Computed values

We ran PBEsol on a (1 0 0)-oriented IrCs$_{2}$Cl$_{4}$Br$_{2}$ surface (space group I4/mmm, no. 139) (thickness t = 11.1 Å) and found that its WF is 5.97 eV.
When the (001) surface of La2Au (space group Pnma) (4.7 Å film) is calculated with HSE03, the WF is 2.55 eV.
When the (100) surface of YbCuAs2 (space group P4/nmm) (9.7 Å film) is calculated with r2SCAN, the WF is 4.42 eV.
When neutral Va$_{\mathrm{Zn}}$ in a sheet of Zn$_{2}$CdSe$_{3}$ (36-atom supercell) is calculated with HSE06 (remark: doubtful), the WF is 6.56 eV.
When a (11$\bar{2}$0)-oriented Ni$_{4}$PdCo surface (space group P3m1, no. 156) (thickness t = 6.3 Å) is calculated with HSEsol (remark: doubtful: the run may have ended in a false, metastable or unconverged electronic or spin state), the WF is 4.32 eV.
We ran HSE06 on a slab model of the (100) surface of Rh$_{2}$YB$_{2}$C (roughly 8 Å in thickness, outermost Rh sites occupied by Pd) (remark: doubtful) and found that its WF is 4.06 eV.
When a (1 0 0)-oriented Zn$_{3}$Ag$_{2}$Au$_{6}$ surface (space group C2/m, no. 12) (thickness t = 9.2 Å) is calculated with SG4, the WF is 4.53 eV.
We ran r2SCAN on a slab model of the (110) surface of BiFr$_{3}$ (roughly 10 Å in thickness, outermost Fr sites occupied by Li) and found that its WF is 2.92 eV.
When a (1 1 0)-oriented Mg$_{3}$CaSr$_{2}$ surface (space group P4/mmm, no. 123) (thickness t = 8.6 Å) is calculated with r2SCAN, the WF is 2.97 eV.
We ran MGGAC on a (001) film of VP4 (about 8 Å thick, with Sb for the outermost P) and found that its WF is 4.93 eV.
We ran HSE06 on a (1 1 0)-oriented IrVNbTi surface (space group F$\bar{4}$3m, no. 216) (thickness t = 10.9 Å) and found that its WF is 4.51 eV.
When a slab model of the (0001) surface of lithium (Li) (approximately 15 Å thick) is calculated with PBEsol, the WF is 3.32 eV.
When the (110) surface of ZrTaC (space group C2/m) (9.1 Å film) is calculated with AM05, the WF is 2.48 eV.
When the (110) surface of MgSc4Al5 (space group P4/mmm) (8.9 Å film) is calculated with PBEsol, the WF is 3.75 eV.
We ran r2SCAN+rVV10 on a (0 0 1)-oriented In$_{2}$NiCa surface (space group Cmcm, no. 63) (thickness t = 15.0 Å) and found that its WF is 4.20 eV.
We ran PBEsol on a (101) film of SrNi2Ga2 (about 12 Å thick (on the ordered crystal's own axes)) and found that its WF is 4.18 eV.
We ran PBEsol on the (10-10) surface of Cu3Sn (space group P63/mmc) (4.8 Å film) and found that its WF is 4.41 eV.
When a (1 1 0)-oriented GaSc$_{5}$Te$_{4}$ surface (space group I4/m, no. 87) (thickness t = 12.9 Å) is calculated with HSE06, the WF is 3.20 eV.
When a sheet of HfSTe (space group Pm) (2 layers) is calculated with LDA, the WF is 5.21 eV.
We ran PBEsol+SOC on the (110) surface of MgRuCoGe (space group F-43m) (6.3 Å film) and found that its WF is 4.26 eV.
When a sheet of FePd2O6 is calculated with PBEsol (remark: doubtful), the WF is 6.81 eV.
When a (1 0 0)-oriented Pd$_{3}$Pt surface (space group I4/mmm, no. 139) (thickness t = 3.9 Å) is calculated with PBEsol, the WF is 5.33 eV.
When a slab model of the (110) surface of Zn$_{4}$Pd$_{5}$Pt$_{4}$ (film thickness ~14 Å, plane indexed on the ordered lattice, Ir replacing the outermost Pt atoms) is calculated with r2SCAN (remark: doubtful), the WF is 4.85 eV.
We ran HSE06 on a (1 1 0)-oriented CdZr surface (space group P4/nmm, no. 129) (thickness t = 4.3 Å) and found that its WF is 3.63 eV.
We ran PBEsol+SOC on a slab model of the (110) surface of AlYLaMg (approximately 8 Å thick) and found that its WF is 3.53 eV.
We ran PBEsol on a slab model of the (10$\bar{1}$0) surface of GaMn$_{3}$ (approximately 9 Å thick) (remark: not the ground state; doubtful: the cells may be in different spin or electronic states, so their differences needn't come from the stated change) and found that its WF is 4.68 eV.
When a (1 1 0)-oriented Pt$_{3}$RhNb$_{4}$ surface (space group P4/mmm, no. 123) (thickness t = 3.9 Å) is calculated with PBEsol, the WF is 4.35 eV.
When a (1 1 0)-oriented CuPt$_{2}$Co surface (space group P4/mmm, no. 123) (thickness t = 5.7 Å) is calculated with PBEsol, the WF is 5.30 eV.
When a slab model of the (001) surface of ordered Ba$_{0.75}$Sr$_{0.25}$ (slab thickness ca. 14 Å, Miller indices {110} in the underlying cubic lattice, Ca substitution at the outermost Ba positions) is calculated with PBEsol, the WF is 2.57 eV.
When a (1 1 0)-oriented AlMoTi$_{2}$ surface (space group P4/mmm, no. 123) (thickness t = 13.7 Å) is calculated with r2SCAN, the WF is 4.58 eV.
When a (1 1 0)-oriented Ag$_{7}$Au$_{3}$ surface (space group C2/m, no. 12) (thickness t = 7.8 Å) is calculated with OFR2, the WF is 4.27 eV.
We ran PBEsol on a slab model of the (010) surface of RuTa (roughly 10 Å in thickness, outermost Ru sites occupied by Ni) and found that its WF is 5.03 eV.